Computed values

## F-adsorbed bcc Mo(110), 1 F atom per simulation cell, lateral cell area of 112 Å²
r²SCAN + Boltzmann transport results
remark: this method missed its lab check
diffuse scattering fraction 1 - p (0 for specular scattering): 0.271
resistivity size-effect coefficient per surface, Δρ × t, thick-film limit, average over current directions: 2.86 μΩ cm nm
thickness-normalized surface resistivity contribution, Δρ·t per surface, thick film, [001] current direction: 3.19 μΩ cm nm
thickness-normalized surface resistivity contribution, Δρ·t per surface, thick film, [1-10] current direction: 2.52 μΩ cm nm
diffuse scattering cross section per defect: 18.5 Å²
defect contribution to resistivity times film thickness, relative to the clean surface and normalized to 1 defect/nm²: 1.95 μΩ cm nm

## mixed-dimer (2×4) reconstruction of clean InP(001), neutral Zn atom on In's site, surface cell area 2.77 nm²
r²SCAN+rVV10 results
remark: includes a rearrangement of the surface
Bader charge of the Zn atom (in the second atomic layer (a fourfold site next to one cation)): 0.60 e

## unimolecular gas-phase decomposition of TiCl3(NC4H8) to TiCl3 + NC4H8, ligand: pyrrolidino
r²SCAN-D4//ωB97X-D3(BJ) results
remark: not checked against measurements
bond dissociation energy at 0 K: 3.17 eV

## interstitial O in amorphous In-Zn-O with an In/Zn atomic ratio of 1/3, at a site where it rests at charge 0 as a peroxide ion, with O bonded to Zn at 1.94 Å, Zn at 2.09 Å, In at 2.42 Å, and O bonded to Zn at 2.01 Å, In at 2.16 Å, Zn at 2.50 Å, Fermi level at the conduction band minimum, against ½O2
r2SCAN results
remark: a learned potential made the glass; not checked against measurements, and a related check on crystals missed; a single hole may be bound too weakly; one site in one model
charged-state formation energy (q = -1): 0.49 eV

## bare Cu(111) versus amorphous SiO2 with 4.1 OH per nm², initial uptake of isopropoxodimethylaluminium after the inhibitor (dimethylamino)trimethylsilane (100 Pa; a full layer wherever it stays), precursor at 10 Pa
transition-state theory on r²SCAN+rVV10 (no better than guessing on published processes) results
remark: this method missed its lab check on sticking probabilities; first steps on ideal surfaces, not a film's selectivity; one patch of a glass that a learned potential made; the reference surface relaxed to a lower form; the slab has a lower form; this approach missed its lab check on selectivity; uptake on Cu(111) may be too high; uptake on SiO2 is rough
log10 of the uptake rate ratio of Cu(111) to SiO2 at 150 °C: 9.7
log10 of the uptake rate ratio of Cu(111) to SiO2 at 250 °C: 9.5

## amorphous InGaZnO4 cooled from the melt at 3 K/ps, Ga atom (bonded to 5 O; to 4 O without the defect; 3.71 Å from the defect) at an O vacancy holding two H (charge 0; as two H on metals; the missing O was bonded to 2 In and 1 Zn; nearest metals In at 2.0 Å, In at 2.1 Å, Zn at 2.2 Å, Ga at 2.9 Å and Zn at 3.3 Å)
HSE06 on r²SCAN geometries results
remark: such values missed their lab check; a learned potential made the glass
⁷¹Ga quadrupole coupling constant (C_Q): -17.9 MHz

## magnesium and silicon co-doped GaN, hexagonal BN-like polymorph with planarity enforced, 25% and 25% of cation sites respectively, fully relaxed, single Ga24Mg12Si12N48 SQS
r²SCAN+rVV10 results
N effective coordination number: 3.6
average bond length of N: 1.912 Å

## amorphous Si4O5N2, one Xe atom, at one cell's lowest site, centred 3.16 Å from the nearest atom of the undisturbed glass, closest contact Xe to O 3.22 Å
r²SCAN on r²SCAN+rVV10 geometries results
remark: not checked against measurements; a learned potential made the glass
incorporation energy E_inc (free-gas reference, negative means bound): 0.22 eV

## gaseous VO(OMe), name: methoxooxovanadium
ωB97X-D3(BJ) results
smallest vanadium–oxygen internuclear separation (central atom to ligand): 1.595 Å
longest V–O distance from the central atom to a ligand: 1.836 Å
O-V-O bond angle: 160 degrees

## bare RuAl(110) surface, Ru atom (bonded to 4 O, and to 2 Al and 2 Ru of the surface) of intact adsorbed RuO4, surface coverage 1.00 nm⁻²
RPBE ΔSCF on r²SCAN+rVV10 geometries results
remark: not checked against measurements; partly dissociated, with a bond stretched by over 18%; at best metastable, as a reacted form is lower; less sure for a transition metal in a compound
work-function-corrected Ru 3d5/2 binding energy shift vs. Ru with 4 bonded O neighbours in RuO4 vapour (Φ of the adsorbate-free surface added): -10.74 eV

## SiH2Cl2(a) → SiHCl2(a) + H(a) on the Rh(211) facet
RPBE//rev-vdW-DF2 results
remark: it probably has a faster way to split; the saddle is mainly another motion than the bond's breaking; further bonds break past the saddle
apparent activation barrier, referenced to the gas-phase reactant: 0.39 eV

## reactant complex of the gas-phase reaction Ru(EtCp)(dmpd) + C6H5OH → Ru(OC6H5)(EtCp) + Hdmpd, singlet; second reactant: a molecular model of a phenolic hydroxyl; surface modeled: an oxidised carbon mask, or a resist; Hdmpd: 2,4-dimethyl-1,3-pentadiene, dmpd: 2,4-dimethylpentadienyl
ωB97M-V//ωB97X-D3(BJ) results
remark: not checked against measurements
ΔH(298 K) relative to separated reactants: -40.3 kJ mol⁻¹

## gas-phase reaction SiCl(NMe2)3 → SiCl(NMe2)2 + NMe2
a collision-limit estimate on ωB97M(2)//PBE0-D3(BJ) results
remark: not checked against measurements
upper bound on log10(k∞/s⁻¹) at 200 °C: -26.0
upper bound on log10(k∞/s⁻¹) at 300 °C: -17.9
upper bound on log10(k∞/s⁻¹) at 400 °C: -12.3

## monoclinic HfO2 (P21/c) alloyed with Gd and Ta at 3.12% and 3.12% of the metal sites, respectively, fully relaxed, single Hf30GdTaO64 SQS
r²SCAN+rVV10 results
mean static k value at fixed strain: 17.6
smallest eigenvalue of the static εr tensor at zero strain change: 14.4
middle principal static relative permittivity at fixed strain: 18.4
ε_max^S (static, largest principal value): 20.1

## a-SiO2 with a surface OH coverage of 4.1 per nm², reaction OH* + Si(OH)(OtBu)3 → C12H27O4Si* + H2O (Si(OH)(OtBu)3 = tris(tert-butoxy)(hydroxy)silane), supercell area 1.45 nm², p_gas = 10 Pa
transition-state theory on ωB97M-V//r²SCAN+rVV10 results
remark: r2SCAN+rVV10 missed its lab check on sticking probabilities; one patch of a glass that a learned potential made; the slab has a lower form; with estimated vibrations
Arrhenius activation energy of the reaction from the adsorbed state at 250 °C: 1.46 eV
lg(k/s⁻¹) for the reaction starting from the adsorbed state, 250 °C: -1.4
log10 of the backward rate constant (s⁻¹) at 250 °C: -2.1
log10 of the reaction probability per impingement at T = 250 °C: -7.0

## W at the Σ11 (113)[1-10] symmetric tilt grain boundary in fcc Ir, most stable site, one solute atom per 0.86 nm²
r2SCAN results
nearest Ir neighbour distance from the W solute: 2.64 Å
Bader charge of the tungsten solute: 1.37 e
Voronoi polyhedral volume of the W solute atom: 14.0 Å³